{"formula": "layered hexagonal (held flat) AlN with In on 8.33% of the cation sites", "case": "clamped to the wurtzite phase's (0001) plane at +1% biaxial strain, one quasi-random Al44In4N48 cell", "xc": "GGA-PBEsol", "remark": "not checked against measurements", "total energy relative to the wurtzite-structure film [meV per formula unit]": 363.0}
{"formula": "AlN with dual cation substitution by Ca (8.33%) and Si (8.33%) in the layered-hexagonal (h-BN-type) phase, layers held planar", "case": "epitaxially strained to the (0001) plane of the wurtzite phase at +1% biaxial strain, single Al40Ca4Si4N48 SQS", "xc": "r2SCAN+rVV10", "remark": "not checked against measurements", "total energy relative to the wurtzite-structure film [meV per formula unit]": 391.9}